Calculated properties

RPBE at r2SCAN's lattice gives a sulfur dopant on a silicon site (S(Si)) in 4H-carborundum in No. 186 (4H polytype, charge +2, C3v symmetry) a ⟨d(S–C)⟩ over 4 C neighbors of the defect S of 1.801 Å.